Calculated properties

We ran r²SCAN on HSE06 geometries on an O vacancy in hexagonal germanium dioxide (charge +1, spin 1/2, about C1 symmetry, nucleus: O with 2 Ge at 1.74 Å, 4.43 Å from the atom with the most spin) (remark: this charge is never the stable one) and found that its nuclear quadrupole coupling constant of ¹⁷O is -7.45 MHz and its net spin within the atom's Voronoi cell is 0.007 electrons.
We ran r²SCAN on a Ga atom (bonded to 4 O; 3.02 Å from the defect) at interstitial H (charge +1; as a hydroxyl; nearest metals Ga at 2.4 Å, Ga at 2.5 Å, Zn at 2.7 Å, Ga at 3.0 Å and Ga at 3.1 Å) in amorphous form of InGaZnO4 (remark: not checked against measurements; a learned potential made the glass; without the cell's charged background, about 0.2 eV higher per unit of positive charge; with the core hole its sign may differ) and found that its initial-state Ga 1s core-level shift (CLS) from the mean Ga binding energy in the defect-free film is -0.12 eV and its initial-state Ga 1s core-level binding energy shift relative to the same atom in the defect-free structure is -0.06 eV.
When one Ne atom in amorphous Al2O3 network (min.-energy site, 1 cell, d(center–nearest atom) = 2.49 Å in pristine glass, min. contact d(Ne···Al) = 2.62 Å) is calculated with r²SCAN on r²SCAN+rVV10 geometries (remark: not checked against measurements; a learned potential made the glass), the solution energy (relative to the free gas, negative if bound) is 0.21 eV.
When one impact of a neutral 50 eV Ar atom on clean (-111) surface of monoclinic HfO2 (0° off-normal, 0 K slab, initial line of flight 0.83 Å from O (z = 1.0 Å) and 1.46 Å from Hf (z = 1.5 Å), depth z positive into the slab from the outermost host atom) is calculated with r²SCAN molecular dynamics (remark: one trajectory, not a mean), the distance from the impinging particle to its closest neighbor after 0.8 fs of simulation time is 3.58 Å, the distance from the impinging particle to its closest neighbor after 5 fs of simulation time is 3.10 Å, the distance from the impinging particle to its closest neighbor after 9.2 fs of simulation time is 2.57 Å, the distance from the impinging particle to its closest neighbor after 13.4 fs of simulation time is 1.99 Å, the distance from the impinging particle to its closest neighbor after 17.9 fs of simulation time is 1.57 Å and the distance from the impinging particle to its closest neighbor after 23.4 fs of simulation time is 1.67 Å.